Calculated properties

Q: What does r2SCAN (VASP, unrelaxed) give for an amorphous Ti0.62(Si,Ge)0.38 contact to Si0.5Ge0.5 with Sb substituting for Si in the film (site 1 of sample 3, neighbours: 4 Ti, 3 Ge)?
A: The segregation energy with respect to a bulk site is -0.81 eV and the electron SBH shift is -0.083 eV.

Q: What does r2SCAN (VASP, relaxed) give for a-Ti0.50Si0.50/Si (wide contact sample 6, dopant: As_Si, plane 4, site 6, NN: 4 Si)?
A: The segregation energy with respect to a bulk site is -0.42 eV, the electron SBH shift is -0.384 eV and the extra volume due to the impurity atom is 1.18 Å3.